Calculated properties

compound & system & method & remark & smallest-magnitude principal value of the ⁶⁹Ga hyperfine tensor [MHz] & ⁶⁹Ga principal hyperfine coupling constant (second largest in magnitude) [MHz] & ⁶⁹Ga A-tensor eigenvalue of largest magnitude [MHz] \\
\hline
α-GaN & vacancy–vacancy defect pair (VN–VGa), charge -1, spin 1/2, about C1 symmetry, nucleus: Ga with 4 N at 1.85 to 1.98 Å, 3.87 Å from the atom with the most spin & HSE06 & the isotropic part lacks core polarization & -6.25 & -7.11 & -7.18 \\